r2SCAN meta-GGA predicts that C replacing O paired with Sr replacing Zr in baddeleyite (ZrO₂) (charge +2, on the O site with 3 Zr at 2.05 to 2.16 Å, atom: Sr with 6 O at 2.34 to 2.48 Å and 1 C at 2.95 Å, part of the defect) has a QTAIM atomic charge of Sr in the ground state of 1.58 e.